* CsBi3Se5 (space group #62): vdW-DF-cx formation energy -0.59 eV atom⁻¹
* cementite (Fe3C): RPBE formation energy 0.09 eV atom⁻¹; vs lab value: formation enthalpy 25.1 kJ/mol (298 K)
* cubic Hf3N4 (space group #220): r2SCAN+D3 formation energy -1.86 eV atom⁻¹
* monoclinic SrCrO4: HSE06+D3 formation energy -2.26 eV atom⁻¹; vs lab value: formation enthalpy -1435 kJ/mol (monoclinic)